r2SCAN on HSE06 geometries gives Si on Hf's site next to Ti on Hf's site in HfO2 in Pca21 (charge +1, spin 1/2, about C1 symmetry, nucleus: Hf with 7 O at 2.00 to 2.58 Å, 2.58 Å from the atom with the most spin) (remark: a lower, rearranged state exists; the electron may be partly the host's own; the isotropic part lacks core polarization) a ¹⁷⁷Hf Fermi contact hyperfine interaction of -6.75 MHz and a ¹⁷⁷Hf dipolar HFC A_dip (A∥ = A_iso + 2A_dip) of 0.30 MHz.